Simulation summary

hybrid DFT (HSE06) run on AlN, vacancy-boron pair (V_{N}–B_{Al}), charge 0, spin 1/2, about Cs symmetry, nucleus: Al with 4 N at 1.88 to 1.91 Å, 2.87 Å from the atom with the most spin, mean of 2 alike, the higher in isotropic coupling's size of 2 such finished: ²⁷Al quadrupolar coupling constant = 1.75 MHz, η_Q = 0.57, spin density integrated over the atom's Voronoi cell = 0.017 electrons, s-orbital spin population in the atom's PAW sphere = 0.004 electrons, N_p↑ − N_p↓ in the atom's PAW sphere = 0.004 electrons, atomic d spin population ρ_d (PAW sphere) = 0.003 electrons